Simulation summary

- W3Te4Se2 (P-6m2): HSE06 calculated E_gap 0.7 eV